Simulation summary

coincidence interface of NiAl(110) with N-terminated wurtzite AlN(000-1), lattices matched 8:11 by surface cells, in-plane rotation 12.4°, AlN lattice strained to fit by 3.7% and -2.7%
functional: DFT-r2SCAN
remark: not checked against measurements; an idealized interface; the partner is strained, as a thick film wouldn't be; a lower structure may exist; its electronic or magnetic state is unsure
work of separation between the interfacial NiAl layer and the rest of the NiAl: 3.42 J m-2

coincidence interface of NiAl(110) with Ta-terminated WC-type TaN(0001), lattices matched 13:20 by surface cells, in-plane rotation 16.1°, TaN lattice strained to fit by 1.5% and -0.6%
functional: r2SCAN+rVV10
remark: not checked against measurements; an idealized interface
work of separation between the interfacial NiAl layer and the rest of the NiAl: 3.59 J m-2

coincidence interface of NiAl(110) with bcc Ta(110), CSL-type match of 2:3 surface cells, in-plane rotation 0°, Ta strain 0.1% and 0.1%
functional: RPBE
remark: not checked against measurements; an idealized interface
work of separation between the interfacial NiAl layer and the rest of the NiAl: 2.87 J m-2